{"formula": "InAl3N2AsP", "sg": "Pm", "xc": "r²SCAN", "remark": "doubtful: it includes the strain energy of another functional's geometry", "ΔE_mix vs. Pm InAl3N2P2 and Pm InAl3N2As2 [meV/atom]": 2.716}